DFT results

Compound, System, Theory, Remark, Result
a-SiO2 with an OH site density of 4.1 sites/nm², "tetrakis(dimethylamido)molybdenum adsorbed on a full inhibitor layer of (dimethylamino)trimethylsilane (bound by SiMe3(NMe2) + H* → SiC3H9* + C2H7N; 2.8 per nm²), less one molecule per cell,, lateral cell area 1.45 nm², under 10 Pa of gas", transition-state theory on HSE06-D3(BJ)//r²SCAN+rVV10, not checked against measurements; one patch of a glass that a learned potential made; the slab has a lower form; with estimated vibrations, "log10 θ_mol,eq (fractional, non-reactive) at 250 °C -8.2"
bare Cu(111), "Si2Cl6 adsorbed on a full inhibitor layer of butanethiol (bound by BuSH → C4H9S* + ½ H2; 6.1 per nm²), 1.48 nm² cell, gas at 10 Pa", transition-state theory on optB88-vdW//r²SCAN+rVV10, not checked against measurements; with estimated vibrations, "log10 θ_mol,eq (fractional, non-reactive) at 400 °C -9.7"
"W (110), bare", "triethylaluminium adsorbed, lateral cell area 1.13 nm², under 10 Pa of gas", transition-state theory on optB88-vdW//r²SCAN+rVV10, "not checked against measurements; a lower, reacted state exists", "log10 θ_mol,eq (fractional, non-reactive) at 250 °C 0.0"
"Mo (110), bare", "bis(ethylbenzene)molybdenum adsorbed on a full inhibitor layer of pyridine (bound by pyridine → C5H4N* + ½ H2; 4.6 per nm²), lateral cell area 1.54 nm², under 10 Pa of gas", transition-state theory on rev-vdW-DF2//r²SCAN+rVV10, not checked against measurements; a structure isn't fully relaxed; with estimated vibrations, "log10 θ_mol,eq (fractional, non-reactive) at 250 °C -8.9"
a-Al2O3 with an OH site density of 7.2 sites/nm², "bis(dimethylamino)dimethylsilane adsorbed, lateral cell area 1.11 nm², under 10 Pa of gas", transition-state theory on rev-vdW-DF2//r²SCAN+rVV10, not checked against measurements; one patch of a glass that a learned potential made; the slab has a lower form, "log10 θ_mol,eq (fractional, non-reactive) at 250 °C -6.0"
amorphous Si3N4 with 4.3 NH2 and 4.3 NH per nm², "(3-aminopropyl)triethoxysilane adsorbed, 1.16 nm² cell, gas at 10 Pa", transition-state theory on HSE06-D3(BJ)//r²SCAN+rVV10, not checked against measurements; crowded by its periodic images; one patch of a glass that a learned potential made; the slab has a lower form, "log10 θ_mol,eq (fractional, non-reactive) at 250 °C -3.7"
"Ru (0001), bare", "isopropoxodimethylaluminium adsorbed on a full inhibitor layer of acetic acid (bound by AcOH → C2H3O2* + ½ H2; 7.6 per nm²), lateral cell area 1.57 nm², under 10 Pa of gas", transition-state theory on r²SCAN+rVV10, "not checked against measurements; the inhibitors move aside, over an unknown barrier; with estimated vibrations", "log10 θ_mol,eq (fractional, non-reactive) at 250 °C -4.8"
a-HfO2 with an OH site density of 6.7 sites/nm², "(cyclopentadienyl)tris(dimethylamido)hafnium adsorbed on a full inhibitor layer of bis(dimethylamino)dimethylsilane (bound by SiMe2(NMe2)2 + H* → SiC4H12N* + C2H7N; 1.7 per nm²), lateral cell area 1.19 nm², under 10 Pa of gas", transition-state theory on HSE06-D3(BJ)//r²SCAN+rVV10, not checked against measurements; one patch of a glass that a learned potential made; with estimated vibrations, "log10 θ_mol,eq (fractional, non-reactive) at 250 °C -7.5"
bare TiN(100) surface, "tetrakis(dimethylamido)hafnium adsorbed, lateral cell area 1.16 nm², under 10 Pa of gas", transition-state theory on r²SCAN+rVV10, not checked against measurements, "log10 θ_mol,eq (fractional, non-reactive) at 250 °C 0.0"
"wurtzite-structure (B4) CoO(0001) with 5.7 bridging OH per nm², standing in for the native oxide of cobalt", "acetic acid adsorbed, lateral cell area 1.40 nm², under 10 Pa of gas", transition-state theory on rev-vdW-DF2//r²SCAN+rVV10, not checked against measurements; this method nearly closes the oxide's gap, "log10 θ_mol,eq (fractional, non-reactive) at 250 °C -7.1"
a-TiO2 with an OH site density of 4.1 sites/nm², "MoO2Cl2 adsorbed on a full inhibitor layer of (dimethylamino)trimethylsilane (bound by SiMe3(NMe2) + H* → SiC3H9* + C2H7N; 3.4 per nm²), less one molecule per cell,, lateral cell area 1.46 nm², under 10 Pa of gas", transition-state theory on rev-vdW-DF2//r²SCAN+rVV10, not checked against measurements; one patch of a glass that a learned potential made; with estimated vibrations, "log10 θ_mol,eq (fractional, non-reactive) at 400 °C -9.7"